Task: estimate the WC result for a neutral As interstitial in In6PAs3Sb2 [P3m1] (36-atom cell).
Answer: D(E) averaged from about 0.4 eV below to about 0.4 eV above EF 0.427 states/eV per atom

Q: What does SCAN give for a substitutional O impurity at the N site (O_{N}) in hexagonal VWN2 [#187] (12.5% O-doped)?
A: The D(E) averaged from about 0.4 eV below to about 0.4 eV above EF is 0.519 states/eV per atom.

Q: What does WC give for Ti3CN2 [P-3m1]?
A: The D(E) averaged from about 0.4 eV below to about 0.4 eV above EF is 0.366 states/eV per atom.

Task: estimate the DFT-PBEsol result for a substitutional Cd impurity at the Al site (Cd_{Al}) (next to 6 Ni) in trigonal PtNi2CuAl6 [#156] (site fraction 1/18).
Answer: D(E) averaged from about 0.4 eV below to about 0.4 eV above EF 0.256 states/eV per atom